Simulation summary

Task: estimate the rev-vdW-DF2 result for the band of the symmetric Si-C stretch of CH3 bonded to Si (mixed with the symmetric Si-O stretch of O bonded to two Si; motion of the slab's own bonds; one mode per cell) at the reacting site after the step O-H* + SiMe3(NC4H8) → O-SiMe2(NC4H8)* + CH4 on α-cristobalite SiO2(101) with 4.9 single silanols per nm² (1.6 nm² cell) (remark: the product may have lower forms).
Answer: average length of the bonds undergoing the stretching vibration 1.863 Å